Calculated properties

According to GGA-PBEsol, Sc/V co-substituted Pca2₁ ZrO2 (Sc on 9.38% of cation sites, V on 9.38% of cation sites) (zero external stress, single Zr26Sc3V3O64 SQS cell, concerted ferroelectric switching by O migration across the cation layers via Pbcm) (remark: not checked against measurements) has a ferroelectric switching barrier of 104.7 meV per formula unit, an energy offset of the reversed-polarization state from the starting state, without dopant migration of 2.0 meV per formula unit and a c-axis spontaneous polarization, half the polarization change on switching of 77.2 μC cm⁻². According to HSE06-D3(BJ)//r2SCAN+rVV10 with a CCSD(T) cluster correction, the etch step (*Si)2(*SiI)SiI + H2O(g) → (*Si)2(*SiI)Si(OH) + HI(g) (H2O replacing I) on I-terminated Si(100)-(2×1) (one I per dimer atom) (simulation cell of 1.18 nm²) (remark: not checked against measurements; includes the strain of a crowded layer) has an adsorption energy ΔE_ads of the unreacted species (more negative = more strongly bound) of -0.16 eV, a reaction energy ΔE_r (free reactants → free products) of 0.11 eV, an energy change on forming the adsorbed products from the separated reactants of -0.26 eV and a desorption energy E_des of the volatile product of 0.37 eV.